Simulation summary

ordered In0.25Al0.75N in P3m1, +1% uniaxial strain along [0001]
functional: PBEsol
total energy per atom referenced to zero strain: 1.057 meV per atom
applied uniaxial stress (σ > 0 for tension): 3.041 GPa

ordered Cd0.4Mg0.6S0.6Se0.4 in R3m
functional: PBEsol
electron effective mass m*: 0.16 m0

TiFeNiAl in F-43m, +4.5% biaxial strain in the (001) plane
functional: HSE06
remark: doubtful
calculated band gap: 0.00 eV

InB3N4 in Cm, -1% biaxial strain in the (001) plane
functional: PBEsol
calculated band gap: 0.54 eV

ordered Cd0.5Hg0.5Te in R3m
functional: HISS
volume: 34.7 Å³ per atom

Ba2TlSbO6 in I4/m
functional: HSE06
electron effective mass m*: 0.24 m0

Pb2HgSeTe2 in P1
functional: r²SCAN+rVV10
direction-averaged hole mass m_h (harmonic mean): 0.357 m0

GdAsO4 (gadolinium(III) arsenate) in I41/amd
functional: HSE06
calculated band gap: 6.07 eV

CuNb2O6 (copper(II) niobate) in P-1
functional: MACE-MPA-0 (machine-learned potential)
remark: not the ground state
bulk modulus K: 94 GPa

La2NiSi in R3m, on the lattice of La2NiGa
functional: r²SCAN
mean distance to the closest neighbouring atom: 2.790 angstrom
mean distance d_avg of the 3 nearest atoms from the Si site: 2.566 angstrom

CoPtSi4 in P4/mmm, at 6 GPa
functional: PBEsol
(ρλ)_c: 17.48 10⁻¹⁶ Ω m²

HfSSe in P3m1, at 4 GPa
functional: PET-OMat-S+D3(BJ) (machine-learned potential)
remark: without LO-TO splitting
highest optical phonon frequency at Γ: 343 1/cm

ordered Mg0.2Zn0.8Te0.4Se0.6 in Cm
functional: r²SCAN
remark: doubtful: two programs disagree under PBEsol
direction-averaged hole mass m_h (harmonic mean): 0.424 m0

PtTe5 in Cmmm
functional: r²SCAN+rVV10
volume: 29.8 Å³ per atom

Sc6BiSb3Te2 in C2
functional: PBEsol
remark: doubtful: it relaxed to a cell whose proportions differ from the given one's by over 8%
volume: 24.7 Å³ per atom

Cu3Al in I4/mmm, on the lattice of Co3Al
functional: PBEsol
lowest zone-center optical phonon frequency (negative if imaginary): 199.1 1/cm

CuAlI4 in I-4
functional: PET-OMAD-S+D3(BJ) (machine-learned potential)
lowest zone-center optical phonon frequency (negative if imaginary): 48.98 1/cm

Ti4Pt4Pb3Si in Amm2
functional: r²SCAN
remark: without LO-TO splitting
highest optical phonon frequency at Γ: 325 1/cm

ordered Cd0.25Zn0.75Se0.75Te0.25 in P3m1, +1.5% uniaxial strain along [11-20], other dimensions held
functional: B1WC
calculated smallest valence-to-conduction band gap at the same k-point: 0.639 eV

ZnSnAs2 (zinc tin diarsenide) in I-42d, on the lattice of ZnSnP2
functional: HSE06
calculated smallest valence-to-conduction band gap at the same k-point: 1.291 eV
lab value: unstrained ZnSnAs2 (I-42d): band gap 0.73 eV

PtIn2 in Fm-3m, +4.5% shear strain between [110] and [001]
functional: HSE06
lowest zone-center optical phonon frequency (negative if imaginary): 128.8 1/cm

Mg3BN3 in P4/mmm
functional: PBEsol
remark: without LO-TO splitting
highest optical phonon frequency at Γ: 1744 1/cm

MgTiF6 (magnesium fluorotitanate) in R-3
functional: r²SCAN
remark: without LO-TO splitting
highest optical phonon frequency at Γ: 678 1/cm

ordered Sr0.5Ca0.5N2 in C2
functional: r²SCAN
volume: 14.0 Å³ per atom

CsRb2Ir3Te6 in Cm
functional: HSE06
remark: without LO-TO splitting
highest optical phonon frequency at Γ: 186 1/cm

Pt3GeSi2 in C222
functional: HSE06
remark: doubtful
elastic Debye temperature θ_D: 169.2 K

half-Heusler HfPdSn, +1.2% biaxial strain in the (111) plane
functional: HSE06
calculated smallest valence-to-conduction band gap at the same k-point: 1.673 eV

MgPb3SnS5 in R3m
functional: LDA
formation energy per atom: -0.74 eV atom⁻¹

BaBi in P-6m2
functional: PBEsol
volume: 44.1 Å³ per atom

BaGa in R-3m, +1.5% uniaxial strain along [11-20]
functional: PET-OMat-S (machine-learned potential)
volume: 40.8 Å³ per atom

AgO (argentic oxide) in P42/mmc
functional: r²SCAN
in-plane ρ_0 × λ (⊥ c): 22.13 10⁻¹⁶ Ω m²
(ρλ)_c: 12.57 10⁻¹⁶ Ω m²

Zn2SSe in P63mc
functional: PET-OMAD-S (machine-learned potential)
volume: 20.8 Å³ per atom